DFT results

Within GGA-PBEsol, Nb3Pd4Si4 [Immm] is found to have a DOS within ~0.4 eV of E_F of 0.600 states/eV per atom.
Within r²SCAN, WAs [Cmcm] (-1.5% biaxial strain in the (001) plane) is found to have a DOS within ~0.4 eV of E_F of 0.538 states/eV per atom, a strain energy of 7.270 meV per atom and a mean in-plane stress σ_∥ (positive = tensile) of -4.814 GPa.